DFT results

HfTi₆SiC₄ [P6̄m2, #187] was studied in HSE06 hybrid DFT, where its mean density of states in a window of roughly ±0.4 eV centred on E_F equals 0.327 states/eV per atom.

The (100) surface of Mn5Al [Cmmm] (3.9 Å film) was studied in HSEsol, where its computed E_g equals 0.00 eV.

A neutral F interstitial in InCdGaF6 [P312] (27-atom cell) was studied in r2SCAN meta-GGA, where its maximum host-atom displacement Δr_max equals 0.598 Å.

Within GGA-PBEsol, a neutral yttrium-site vacancy (V_Y) (next to 1 Bi and 5 Te) in Y₄BiTe₃ [I4/mmm, #139] (40-site supercell) is found to have a mean density of states in a window of roughly ±0.4 eV centred on E_F of 0.466 states/eV per atom.

Within vdW-DF-cx, a neutral gold-site vacancy (V_Au) in Mg₄Au₂Zn [R3̄m, #166] (28-site supercell) is found to have a mean density of states in a window of roughly ±0.4 eV centred on E_F of 0.327 states/eV per atom.

Bi substituting for Ti (5-fold site) in TiO2(B) [C2/m] (1 in 12) was studied in DD-RSH-CAM, where its computed widest band gap in the vicinity of the Fermi level equals 1.978 eV, its computed electronic gap between occupied and empty levels equals 1.728 eV, its cell spin magnetic moment equals 1 μB and its largest on-site spin moment equals 0.159 μB. When TiO2 (TiO2 (B), C2/m) is measured, the band gap is 3.0 eV (n-type).

Within r2SCAN meta-GGA, a (1 0 1) slab of WNi₃Zn₂ [P4/mmm, #123] (12.9 Å thin film) is found to have a mean NN distance of 2.479 Å, a slab thickness between the outermost nuclei of 12.03 Å and a separation of the closest pair of atoms of 2.435 Å.

Within r2SCAN meta-GGA, Sc₁₅Mo₃N₁₆F₂ [P1, #1] (pair in the far arrangement) is found to have a mean density of states in a window of roughly ±0.4 eV centred on E_F of 0.305 states/eV per atom and a pair interaction energy (negative = attractive) of 0.246 eV.

NbCoAl₅ [P4/mmm, #123] was studied in r2SCAN-L, where its mean density of states in a window of roughly ±0.4 eV centred on E_F equals 0.480 states/eV per atom.

The (110) surface of Ti4Nb3 [I4/mmm] (6.9 Å film) was studied in MACE-MPA-0 (machine-learned potential), where its E_surf equals 1.80 J/m².

Within r2SCAN meta-GGA, a neutral cobalt-site vacancy (V_Co) in Nb₂Co₃Cu [R3̄m, #166] (24-site supercell) is found to have a degree of spin polarisation around E_F of 1.55 % and a largest on-site spin moment of 1.665 μB.

LaPtBN [P4/nmm] was studied in PET-OMAD-S (machine-learned potential), where its volume per atom equals 14.4 A^3/atom.

The neutral neon interstitial (Neᵢ) in Ag₆Cu [R3̄, #148] (28-atom supercell, Cu-rich conditions) was studied in r2SCAN+D3(BJ)-ATM (remark: doubtful: it includes the strain energy of another functional's geometry), where its E_f equals 3.79 eV.

Within MACE-MPA-0 (machine-learned potential), CaMg₂Ir [Cmcm, #63] is found to have a lowest zone-center optical phonon frequency (negative if imaginary) of 57.37 cm-1.

VCl3 [P-31m] was studied in PBEsol+DMFT, where its maximum long-time d-shell magnetic moment in the paramagnetic phase equals 2.013 μB and its max. d-shell μ_inst equals 2.247 μB.

Mg2ScZn [I4/mmm] was studied in mBEEF, where its mean density of states in a window of roughly ±0.4 eV centred on E_F equals 0.475 states/eV per atom.

Within GGA-PBEsol, the neutral hydrogen interstitial (Hᵢ) in Ti₂V₈GeSi₅ [P1, #1] (32-atom supercell, referenced to the pure elements) (remark: doubtful: it relaxed to a cell whose proportions differ from the given one's by over 8%) is found to have an E_f of -0.39 eV.

A (1 1 0) slab of Pb₃Sn₃SeTe₅ [P2/m, #10] (3.9 Å thin film) was studied in MS2 (remark: doubtful: it includes the strain energy of another functional's geometry), where its E_surf equals 0.50 J/m².

Substitutional germanium on the bismuth site (Ge_Bi) in HBiSe₂O₆ [Cmc2₁, #36] (substituted fraction x = 1/4) was studied in HSE06+D3(BJ) (remark: doubtful), where its cell spin magnetic moment equals 0.000 μB and its largest on-site spin moment equals 0.000 μB.

Within r2SCAN meta-GGA, substitutional bromine on the oxygen site (Br_O) in pyrite-type iridium oxide (6.25% Br substitution) is found to have a mean density of states in a window of roughly ±0.4 eV centred on E_F of 0.626 states/eV per atom.

Neutral antimony on the gold site (Sb_Au) (next to 5 Sb and 1 Sn) in Au₃SnSb₂ [I4/mmm, #139] (30-atom supercell, referenced to the pure elements) was studied in MACE-MPA-0 (machine-learned potential), where its E_f equals 0.14 eV.

Within r2SCAN+rVV10, a sheet of ZrReS4 [C2/m] (3 layers) is found to have a vacuum work function of 5.95 eV.

Neutral platinum on the selenium site (Pt_Se) (site 3 of 6) in TiPt₄S₄Se₆ [P3m1, #156] (45-site supercell) was studied in HSE06+D3(BJ), where its mean density of states in a window of roughly ±0.4 eV centred on E_F equals 0.102 states/eV per atom.

Within r2SCAN+SOC, neutral palladium on the gold site (Pd_Au) (next to 4 Al, 8 Au and 1 Pd) in PdAu₃Al [C2/m, #12] (30-site supercell) is found to have a mean density of states in a window of roughly ±0.4 eV centred on E_F of 0.299 states/eV per atom.